Si: the Si(001) surface with 1 B, 2 P and 1 H added, structure 590a42
functional: PBEsol
net change in energy since the start: -1.94 eV